We ran r2SCAN molecular dynamics on one impact of a neutral 75 eV Ar atom on Mo(110) without adsorbates (perpendicular incidence, impact site 0.1 Å from the centre of the largest hollow among the top atoms, path missing one top Mo by 1.56 Å and another top Mo by 1.72 Å, slab temperature 0 K) (remark: one trajectory, not a mean) and found that its Ar projectile depth at deepest penetration (from the topmost host atom, positive downward) is 1.13 Å, its shortest distance reached between the projectile and any molybdenum atom is 1.31 Å and its largest kinetic energy acquired by a recoiling Mo atom of the target is 35.92 eV.
We ran r2SCAN ΔSCF on r2SCAN+rVV10 geometries on an F atom (bonded to C, and to Hf of the surface) of intact adsorbed hexafluorobutadiene on fluorinated monoclinic HfO2(-111), with 18.3 F per nm² (coverage 0.76 per nm²) (remark: its lab check passed, but had no case like this; the surface is metastable, as it has a lower form) and found that its F 1s BE (vs. E$_{vac}$ of the adsorbate-free surface, one-point calibration to experiment) is 693.47 eV.
We ran optB88-vdW//rev-vdW-DF2 on the reaction Hf(CH3OH)(MeCp)2N* → Hf(MeCp)2N* + CH3OH* on Hf/N-terminated HfN(100) (remark: this method puts whole depositions too far uphill; an adsorbate's ring lies on the surface, and has nearly left its metal) and found that its energy of reaction with all species adsorbed separately is -0.42 eV.
When S at the Σ9 (114)[1-10] symmetric tilt boundary in face-centred cubic Ir (with 0.8 solute atoms per square nanometre) is calculated with DFT-r2SCAN (remark: this method missed its lab check; a lower structure may exist), the energy change on moving the solute from its most stable bulk Ir site to the most stable segregation site (negative if bound) is -1.72 eV.
We ran rev-vdW-DF2 on the band of the wag of NH2 bonded to Hf and Si (mixed with the twist of NH2 bonded to Hf and Si; the highest in wavenumber of 4 such; one mode per cell) at the reacting site after the step N-H* + HfBr4 → N-HfBr3* + HBr on (0001) face of beta-Si$_{3}$N$_{4}$ carrying 6.0 NH$_{2}$ sites and 6.0 NH sites per nm² (cell area 1.5 nm²) (remark: not checked against measurements; the product may have lower forms) and found that its infrared intensity per cell for polarization perpendicular to the surface is 36 km/mol.
When an O vacancy with added 2 F near the interface of SiO2 on the polar faces of 4H-SiC (0.7 Å into the amorphous SiO2 from interface 2, the C face, (000-1), of 4H-SiC against SiO2) is calculated with HISS (remark: one site in one model; its depth differs with its charge; the same calculation in HSE06 missed its lab check), the (0/-2) charge transition level above the VBM of 4H-SiC is 2.97 eV.
We ran DFT-PBEsol on the B-decorated (20-21)[1-210] symmetric tilt grain boundary in hcp Ru (with 1.39 solute atoms per square nanometre) (remark: the same calculation in r2SCAN missed its lab check) and found that its energy change on moving the solute from its most stable bulk Ru site to the most stable segregation site (negative if bound) is -1.63 eV.
We ran PBEsol on HSE06 geometries on Mn on the Ga site adjacent to Ca on the Ga site in hexagonal GaN (charge -1, spin 2, about Cs symmetry, nucleus: Ga with 4 N at 1.94 to 1.95 Å, 3.12 Å from the atom with the most spin, mean of 2 alike) (remark: the isotropic part lacks core polarization) and found that its gallium-69 contact hyperfine constant is 12.0 MHz and its ⁶⁹Ga anisotropic hyperfine parameter b (A∥ = a + 2b) is 0.74 MHz.
We ran B3LYP-D4/C-PCM on INT3 of HF$_{2}$⁻ attack on the Si-N bond of the SiF$_{3}$-NHCH$_{3}$ cluster model of SiCN in aqueous solution (3 further explicit waters, etchant at 1 mol/L, associative path; at this point: adduct) and found that its Si(central)–N(leaving) bond length is 1.963 Å.
When Sc on the Si site adjacent to P on the C site in 4H-SiC (4H, charge state +1, S = 1/2, C(k) and Si(k) sites, approx. Cs symmetry) is calculated with r2SCAN on HSE06 geometries, the net unpaired spin on all carbon atoms combined is 0.86 electrons, the net unpaired spin on all phosphorus atoms combined is 0.01 electrons, the net unpaired spin on all scandium atoms combined is 0.09 electrons and the net unpaired spin on all silicon atoms combined is 0.04 electrons.
We ran PBEsol on HSE06 geometries on a missing Al atom adjacent to Sc on the Al site in wurtzite AlN (P6$_{3}$mc) (charge -2, spin 1/2, about C1 symmetry, nucleus: Al with 4 N at 1.86 to 1.89 Å, 1.89 Å from the atom with the most spin) and found that its ²⁷Al nuclear quadrupole coupling constant (NQCC) is -4.19 MHz and its N↑ − N↓ in the atom's Voronoi cell is 0.004 electrons.
We ran HSE06+rVV10 on r2SCAN+rVV10 geometries on single Cd atom on freestanding 1T-HfSe$_{2}$ monolayer with one Se vacancy in the top Se layer (remark: not checked against measurements; assumes that the spin changes freely) and found that its through-sheet diffusion barrier from above, starting at the landing site is 2.88 eV and its through-sheet diffusion barrier from below, starting at the landing site is 1.76 eV.